Formula  System  Theory  Remark  Zero-point energy correction to the reaction energy (relative to the free gas and the empty glass) [eV]
amorphous-phase HfAl₂O₅  reaction Hf-O + H2 → Hf-H + H-O of one molecule with one Hf-O bond, one site chosen for a low-lying TS, d(Hf–O) = 1.93 Å, ∠Hf–O–Hf = 150°, 7 O on the attacked Hf, 2 Hf on the leaving O  r2SCAN+rVV10  a learned potential made the glass; the attacked bond doesn't fully break  0.24